Calculated properties

| Compound | Symmetry | System | Theory | Remark | Substitution energy [eV] |
|---|---|---|---|---|---|
| ordered In₀.₇₅Al₀.₂₅Sb | Cm | Sb-site Ge (site 6 of 8), 1 in 16 | hybrid DFT (HSE06) | doubtful: it includes the strain energy of another functional's geometry | 1.1 |
| In₂Ga₆P₇As | R3m | Ga-site Cd (site 6 of 6), 1 in 18 | DFT (LDA) | doubtful: it includes the strain energy of another functional's geometry | 1.4 |